{"formula": "monoclinic (P21/c) ZrO2 with Be on 3.12% of the cation sites and compensating vacancies on 1.56% of the O sites", "case": "stress-free, one quasi-random Zr31BeO63 cell", "xc": "r²SCAN+rVV10", "remark": "not checked against measurements", "shortest edge of the pseudocubic cell [Å]": 5.125, "middle edge of the pseudocubic cell [Å]": 5.217, "longest edge of the pseudocubic cell [Å]": 5.307}
{"formula": "antipolar orthorhombic (Pbca) HfO2 with Y on 18.8% of the cation sites and compensating vacancies on 4.69% of the O sites", "case": "stress-free, one quasi-random Hf26Y6O61 cell", "xc": "DFT (PBEsol)", "remark": "a more distorted form of the stress-free antipolar phase is lower", "shortest edge of the pseudocubic cell [Å]": 5.068, "middle edge of the pseudocubic cell [Å]": 5.116, "longest edge of the pseudocubic cell [Å]": 5.235}
{"formula": "t-HfO2:Gd (P42/nmc) with 6.25% Gd on the cation sublattice and 1.56% charge-compensating V_O on the O sublattice", "case": "εxx = εyy = +1% referred to the polar phase's (111) plane, this phase's own lowest-energy orientation, one SQS realization, Hf30Gd2O63", "xc": "DFT (PBEsol)", "remark": "not checked against measurements; the tetragonal cell is distorted, and is tetragonal only on average", "shortest edge of the pseudocubic cell [Å]": 5.076, "middle edge of the pseudocubic cell [Å]": 5.093, "longest edge of the pseudocubic cell [Å]": 5.179}
{"formula": "t-Hf0.5Zr0.5O2:Ca (P42/nmc) with 3.12% Ca on the cation sublattice and 1.56% charge-compensating V_O on the O sublattice", "case": "εxx = εyy = -2% referred to the polar phase's (111) plane, this phase's own lowest-energy orientation, one SQS realization, Zr16Hf15CaO63", "xc": "r²SCAN+rVV10", "remark": "not checked against measurements; the tetragonal cell is distorted, and is tetragonal only on average", "shortest edge of the pseudocubic cell [Å]": 5.084, "middle edge of the pseudocubic cell [Å]": 5.097, "longest edge of the pseudocubic cell [Å]": 5.133}
{"formula": "Ga:Hf0.5Zr0.5O2 in the antipolar Pbca phase, 6.25 cation% Ga, with compensating V_O on 1.56% of O sites", "case": "εxx = εyy = +3% referred to the polar phase's (111) plane, this phase's own lowest-energy orientation, one SQS realization, Hf15Zr15Ga2O63", "xc": "r2SCAN meta-GGA", "remark": "not checked against measurements", "shortest edge of the pseudocubic cell [Å]": 5.092, "middle edge of the pseudocubic cell [Å]": 5.138, "longest edge of the pseudocubic cell [Å]": 5.288}
{"formula": "tetragonal (P42/nmc) ZrO2 with Sc on 18.8% of the cation sites and compensating vacancies on 4.69% of the O sites", "case": "stress-free, one quasi-random Zr26Sc6O61 cell", "xc": "DFT-LDA", "remark": "not checked against measurements", "shortest edge of the pseudocubic cell [Å]": 5.023, "middle edge of the pseudocubic cell [Å]": 5.024, "longest edge of the pseudocubic cell [Å]": 5.038}
{"formula": "t-ZrO2:La (P42/nmc) with 12.5% La on the cation sublattice and 3.12% charge-compensating V_O on the O sublattice", "case": "εxx = εyy = -2% referred to the polar phase's (111) plane, this phase's own lowest-energy orientation, one SQS realization, Zr28La4O62", "xc": "DFT (PBEsol)", "remark": "not checked against measurements; the tetragonal cell is distorted, and is tetragonal only on average", "shortest edge of the pseudocubic cell [Å]": 5.124, "middle edge of the pseudocubic cell [Å]": 5.138, "longest edge of the pseudocubic cell [Å]": 5.215}
{"formula": "antipolar orthorhombic (Pbca) ZrO2 with Ce on 6.25% of the cation sites", "case": "clamped to the polar phase's (111) plane at +2% biaxial strain, in its own lowest orientation, one quasi-random Zr30Ce2O64 cell", "xc": "r2SCAN meta-GGA", "remark": "not checked against measurements", "shortest edge of the pseudocubic cell [Å]": 5.129, "middle edge of the pseudocubic cell [Å]": 5.159, "longest edge of the pseudocubic cell [Å]": 5.331}